Formula & System & Theory & Remark & Pt-O separation at the saddle point (bond formed in the reaction) [Å] & Length of the shortest of 3 scissile Pt-O bonds in the transition-state geometry [Å] & Length of the longest of 3 scissile Pt-O bonds in the transition-state geometry [Å] & Lower bound for the TS imaginary mode (magnitude) [cm⁻¹] \\
\hline
Pt(111) with its terrace covered by 8.4 O per nm² & etch step *PtO + *O → PtO2(g) (the Pt is an adatom, and takes O from the terrace), in-plane supercell area: 1.07 nm2 & r2SCAN+rVV10 & the saddle may be that of another motion & 3.01 & 1.94 & 2.77 & 99 \\